Simulation summary

Crystal, Space group, Case, Theory, Remark, Formation enthalpy [eV]
Ir3VY2, R-3m, "neutral point defect Va_{Y}, 24-atom cell, from the pure elements", r2SCAN+SOC, -, 3.39
Ni6CoSb, P4/mmm, "neutral point defect Vac_{Ni} (next to 8 Ni and 4 Sb), 32-atom cell, from the pure elements", DFT-PBEsol, -, 0.42
Ti5ZrC6, C2/m, "neutral point defect Vac_{Ti} (site 2 of 3), 36-atom cell, from the pure elements", DFT-PBEsol, -, 9.05
Pt9In2Bi, P4/mmm, "neutral Pt-on-In antisite, 24-atom cell, from the pure elements", DFT-PBEsol, -, 2.18
NpNaCO5, Pmn2_1, "neutral point defect Vac_{O} (site 4 of 4), 32-atom cell, from the pure elements", DFT-r2SCAN, doubtful: it includes the strain energy of another functional's geometry, 4.81
Al6GaP6As, R3m, "neutral point defect Vac_{P} (site 2 of 6), 42-atom cell, from the pure elements", DFT-PBEsol, -, 3.54
Zr2CoPt3Si4, P-4m2, "neutral Zr vacancy, 40-atom cell, from the pure elements", AM05, doubtful: it includes the strain energy of another functional's geometry, 4.31
ScY2N3, Cmc2_1, "neutral point defect Cu_{i}, 36-atom cell, from the pure elements", AM05, doubtful: it includes the strain energy of another functional's geometry, 2.52
Al3Pd5, P6_3/mcm, "neutral point defect Vac_{Pd} (8-fold site), 32-atom cell, Al-rich", DFT-r2SCAN, -, 0.25
Zr3Mg, P4/mmm, "neutral point defect Vac_{Zr} (next to 4 Mg and 8 Zr), 36-atom cell, Mg-rich", DFT-PBEsol, -, 1.91
Hf5ZrN4O6, Cm, "neutral Hf vacancy (site 3 of 5), 32-atom cell, from the pure elements", AM05, doubtful: it includes the strain energy of another functional's geometry, 13.51
Al3InAs4, I2_12_12_1, "neutral point defect As_{In}, 32-atom cell, from the pure elements", vdW-DF-cx, doubtful: it includes the strain energy of another functional's geometry, 1.65
InAg6Sb, P4/mmm, "neutral point defect In_{i}, 32-atom cell, from the pure elements", PET-MAD-S 1.6 (machine-learned potential), -, 2.11
Ca2Pt4NiGe3, P-4m2, "neutral Ca vacancy, 30-atom cell, from the pure elements", r2SCAN+SOC, doubtful: it includes the strain energy of another functional's geometry, 3.56
Sn3Si5, P-4m2, "neutral Si-on-Sn antisite (site 1 of 2), 32-atom cell, Sn-rich", MS0, doubtful: it includes the strain energy of another functional's geometry, -0.68
Nb2HfSnS8, P2/m, "neutral point defect Vac_{S} (next to 1 Hf and 2 Nb), 24-atom cell, from the pure elements", rVV10, -, 2.78
SrBaSe2O6, R-3, "neutral point defect O_{i}, 30-atom cell, from the pure elements", SOGGA11, doubtful: it includes the strain energy of another functional's geometry, -0.54
copper fluorosilicate, P-1, "neutral point defect F_{i}, 32-atom cell, from the pure elements", r2SCAN+D4, -, 1.52
PdIrY2C, P4/mmm, "neutral point defect Vac_{Ir}, 40-atom cell, from the pure elements", DFT-r2SCAN, -, 3.74
InCo4Mn, F-43m, "neutral point defect Vac_{Mn}, 24-atom cell, from the pure elements", DFT-r2SCAN, -, 2.10
AlTi2C, R-3m, "neutral point defect N_{i}, 28-atom cell, from the pure elements", DFT-r2SCAN, -, -1.24
RbC, Pnma, "neutral point defect He_{i}, 32-atom cell, Rb-rich", PET-OMat-S+D3(BJ) (machine-learned potential), -, -0.01
VSr3N3, Cmcm, "neutral point defect Va_{V}, 28-atom cell, from the pure elements", DFT-PBEsol, -, 6.98
AlZr3S, Cmcm, "neutral point defect S_{Al}, 30-atom cell, from the pure elements", DFT (LDA), doubtful: it includes the strain energy of another functional's geometry, -1.78